First-principles data

PET-OMat-S (machine-learned potential) run on tetragonal ordered SrScIn0.75Ga0.25 (I4mm, no. 107), -1% uniaxial strain along [110] finished: volume = 31.5 Å³ per atom
r²SCAN run on monoclinic Ca2C3 (C2/m, no. 12) finished: formation energy = -0.35 eV per atom